a wurtzite GaN (0001) slab model (space group P63mc, 3 cation layers, no substrate) (2×2 cell, with 1 × (N³⁻ added on the positive face and N³⁻ taken off on the negative face) per 35 Å² cell) was studied in LDA on r2SCAN+rVV10 geometries (remark: not checked against measurements; unsure, as the film's gap is nearly or fully closed in r2SCAN+rVV10; rough, as the bare film leaves this phase), where its energy of the modified slab minus that of the bare slab, per pair of charges added to the faces equals 4.104 eV.

Within LDA on r2SCAN+rVV10 geometries, a free-standing (001) film of 12 cation layers cut from polar orthorhombic (Pca21) HfO2 (polar axis c, with 2 H2O taken up on each face and 1 × (H⁺ taken off on the positive face and H⁺ added on the negative face) per 26 Å² cell) (remark: not checked against measurements; rough, as the bare film leaves this phase) is found to have a reaction energy per cell of the bare film taking up H2O (negative when exothermic) of -8.748 eV.

Within PBEsol on r2SCAN+rVV10 geometries, a free-standing (110) film of 2 cation layers cut from tetragonal (P42/nmc) ZrO2 (indexed on a 3.6 × 3.6 × 5.2 Å cell, with 2 × (O replaced by 2 F) on each face per 26 Å² cell) (remark: not checked against measurements; the film left that phase as it relaxed, and what it became depends on the search; the bare film was held to its symmetry) is found to have an oxygen-to-fluorine substitution energy of the bare film per O replaced by 2 F (reactant HF, byproduct H2O, negative if favorable) of -3.228 eV.

a free-standing (101) slab of polar orthorhombic (Pca21) Hf0.5Zr0.5O2 with 8 cation layers (polar axis c, Hf and Zr in alternate planes, at -1.5% biaxial strain, with 1 × (OH⁻ added on the positive face and H⁺ added on the negative face) per 36 Å² cell) was studied in LDA on r2SCAN+rVV10 geometries (remark: not checked against measurements; rough, as the bare film leaves this phase), where its H2O adsorption energy per pair of charges placed on the faces, relative to the clean slab (negative if exothermic) equals -3.664 eV.

Within r2SCAN on r2SCAN+rVV10 geometries, a wurtzite ZnO (0001) slab model (space group P63mc, 2 cation layers, no substrate) (2×2 cell, with 1 × (O²⁻ added on the positive face and O²⁻ taken off on the negative face) per 36 Å² cell, faces named by its polarization as cut) (remark: not checked against measurements; the film left that phase as it relaxed, and what it became depends on the search; the phase may yet survive in DFT; rough, as the bare film leaves this phase) is found to have an energy of the modified slab minus that of the bare slab, per pair of charges added to the faces of -0.039 eV.

Within PBEsol on r2SCAN+rVV10 geometries, a wurtzite AlN (0001) slab model (space group P63mc, 2 cation layers, no substrate) (2×2 supercell, 3 F⁻ adsorbed on the positive surface and as many H⁺ on the negative surface per 33 Å² cell) (remark: not checked against measurements; rough, as the bare film leaves this phase) is found to have a HF adsorption energy per pair of charges placed on the faces, relative to the clean slab (negative if exothermic) of -2.062 eV.